DFT results

With DFT (r2SCAN), we obtain for the 193Ir Mössbauer spectrum of Sn₄IrRh₂ (C2/m) a δ(Ir) relative to metallic Ir of -0.26 mm/s.
With r2SCAN+U, we obtain for PaFeRbO₄ (Imma) a Rb-site Vzz of -6.45 ×10²¹ V/m², a ηQ(Rb) of 0.81, an absolute value of the nuclear quadrupole coupling constant of rubidium of 20.8 MHz, a position of the highest-frequency peak in the rubidium NQR spectrum of 11.5 MHz, a Fe-site Vzz of 10.5 ×10²¹ V/m² and a ηQ(Fe) of 0.02.
Calculations on RhLa₂CaBa (P4/mmm) with DFT (r2SCAN) yield a real dielectric function ε1(633 nm) of -1.5 and an absorptive part ε2 of the complex permittivity for 633 nm light of 15.
Calculations on AuKBr₄ (P2₁/c) with r2SCAN+rVV10 shifted to the HSE06 gap yield a theoretical absorption onset relative to the band gap of 0.45 eV, a direct-transition absorption onset at α = 10 × 10⁴ cm⁻¹ of 2.49 eV, an absorption coefficient at 589 nm from direct transitions of 0.48 per μm and a photovoltaic efficiency limit of a 0.5 μm film from direct optical transitions of 16.9 %.
Calculations on HgTl₃Cs₃Br₈ (R-3m) with r2SCAN+rVV10 yield a VBM-referenced center of mass of the occupied Hg 5d partial DOS of -5.49 eV, a number of 4p electrons per bromine atom in filled states of 5.6 and a VBM-referenced center of mass of the occupied Br 4p partial DOS of -1.32 eV.
Calculations on SnCu₂CaS₄ (I-42m) with hybrid DFT (HSE06) yield a theoretical minimum direct energy gap of 1.86 eV, a theoretical band gap with SOC of 1.85 eV and a theoretical minimum vertical band gap in the presence of SOC of 1.85 eV.
With DFT (r2SCAN), we obtain for Zn₄Rh₂Ba₃ (C2/m) a mean atomic volume of 26 A^3/atom.
Calculations on PdCdLiF₆ (P4₂nm) with DFT (r2SCAN) yield an electron effective mass m* of 2.80 m_e.
Calculations on AgNa₂Sb (Cmcm) with r2SCAN+rVV10 yield a second-order elastic constant C11 of 55.7 GPa, a second-order elastic constant C12 of 7.5 GPa, a second-order elastic constant C13 of 6.6 GPa, a second-order elastic constant C22 of 56.7 GPa, a second-order elastic constant C23 of 27.6 GPa and a second-order elastic constant C33 of 62.6 GPa.
With DFT (r2SCAN), we obtain for Co₇Fe (Cmmm) a Co–Co nearest-neighbor distance of 2.46 Å and a Fe–Co nearest-neighbor distance of 2.49 Å.
With r2SCAN+rVV10 shifted to the HSE06 gap, we obtain for C5H11Cl2O3V (P-1) a long-wavelength index of refraction of 1.79, an optical dielectric constant of 3.22, a real refractive index (589 nm) of 1.85, a double refraction at long wavelengths of 0.104, a birefringence value (Δn) at λ = 589 nm of 0.132 and an Abbe value of 20.
With r2SCAN + SOC, we obtain for Cs₂Se₄S (P-1) a valence-band spin-splitting energy of 0.00 meV, a coefficient α of the SOC-induced valence-band spin splitting of 0.00 eV Å, a magnitude of the conduction-band spin splitting of 0.00 meV and a CB spin-splitting coefficient α of 0.00 eV Å.
With r2SCAN+rVV10 shifted to the HSE06 gap, we obtain for RhFr₄O₄ (C2/m) a RI at 589 nm (vibration direction 34° from a) of 1.96, an index of refraction for b-polarized light (589 nm) of 2.34 and a refractive index at 53° from [001] at a wavelength of 589 nm of 2.36.
With DFT (r2SCAN), we obtain for CuMoTi₄ (P4/mmm) a plasma energy of 4.29 eV, a root-mean-square Fermi velocity of 2.95 ×10⁵ m/s, a product of resistivity and mean free path of 8.34 ×10⁻¹⁶ Ω m², a minimum unscreened plasma frequency of 2.94 eV, a maximum plasma energy ħω_p of 4.82 eV and a product of resistivity and electron mean free path along the most favourable axis of 6.60 ×10⁻¹⁶ Ω m².
With DFT (r2SCAN), we obtain for Al₇Ta₈ (P4₂/mnm) a plasma energy of 2.11 eV, a root-mean-square Fermi velocity of 2.12 ×10⁵ m/s, a product of resistivity and mean free path of 26.4 ×10⁻¹⁶ Ω m², a minimum unscreened plasma frequency of 2.06 eV, a maximum plasma energy ħω_p of 2.22 eV and a product of resistivity and electron mean free path along the most favourable axis of 24.6 ×10⁻¹⁶ Ω m².
Calculations on Mn₅MgBr₁₂ (C2/m) with r2SCAN+U+rVV10 yield a Weiss constant θ of 2.7 K.
Calculations on Au₂AgMn (P4/mmm) with DFT (r2SCAN) yield a shear modulus μ of 23.0 GPa, a Young's modulus of 64.9 GPa, a Poisson's ratio of 0.41, a density ρ of 13.6 g/cm³, a bulk modulus −V(∂P/∂V) of 120 GPa and an elastic anisotropy (universal index) of 22.
Calculations on K2Sc2PuS6 (C2/m) with r2SCAN+rVV10 yield an electron effective mass along b of 3.4 m_e and an electron effective mass along [100] of 11 m_e.
Calculations on Ba2Zn4GaSi3 (P-4m2) with DFT (r2SCAN) yield a number of 4p electrons per gallium atom in filled states of 2.7, a mean energy of the filled gallium 4p states measured from the Fermi level of -2.80 eV, a number of 3p electrons per silicon atom in filled states of 3.9 and a mean energy of the filled silicon 3p states measured from the Fermi level of -2.43 eV.
With DFT (r2SCAN), we obtain for Sc₄GeC₂Bi (P-6m2) a ρλ along the worst axis of 151 ×10⁻¹⁶ Ω m².
Calculations on RbCrP2Se5S2 (C2) with r2SCAN+rVV10 yield a theoretical slope of the minimum direct gap vs. ln(V/V0) of 0.76 eV, a relative change in magnetic moment per unit volumetric strain, (dM/M)/(dV/V) of 0.12 and a bulk modulus −V(∂P/∂V) of 20.3 GPa.
Calculations on Zn₂Au₂Pd₃ (C2/m) with DFT (r2SCAN) yield a mean imaginary dielectric constant ε₂ due to interband transitions at wavelengths of 800 to 2500 nm of 21.
With DFT (r2SCAN), we obtain for Mg2PdGa6 (C2/m) a Pd–Ga nearest-neighbor distance of 2.60 Å and a Mg–Ga nearest-neighbor distance of 3.02 Å.
With DFT (r2SCAN), we obtain for TcRaO₃ (P6₃/mmc) an enthalpy of formation of -2.3 eV atom⁻¹.